Simulation summary

Rb4Cr3Cl10 [P-1] / r2SCAN+U+rVV10 / formation energy -1.79 eV/atom